WTi (#65) by DFT-LDA => density of states N(E) averaged over approximately EF ± 0.2 eV 1.421 states/eV per atom, mean carrier speed at the Fermi energy 4.015 10⁵ m/s